Calculations on the H-F pair (H$_\text{i}$–F$_\text{O}$) in alpha-Al$_2$O$_3$ (space group R$\bar{3}$c, rhombohedral) (net spin 1 μB at charge +3 and 0 μB at charge +2, in a metastable form at charge +3) with DFT-r2SCAN (remark: the pair isn't bound at some charges; one charge would lose its carrier to a band; from an extrapolated curve; such barriers missed their lab check, and real ones can be far lower) yield an E$_b$,p (classical, CC diagram, q = +2 before capture) of 0.58 eV and a Marcus-theory energy barrier to hole capture, initial charge +2 of 0.59 eV.
Calculations on the Zn-Be pair (Zn$_\text{Ga}$–Be$_\text{Ga}$) in wurtzite GaN (net spin 1 μB at charge -1 and 0 μB at charge -2) with DFT-r2SCAN (remark: the pair isn't bound at some charges; such barriers missed their lab check, and real ones can be far lower) yield a classical barrier for electron capture at charge state -1 (configuration-coordinate diagram) of 0.72 eV.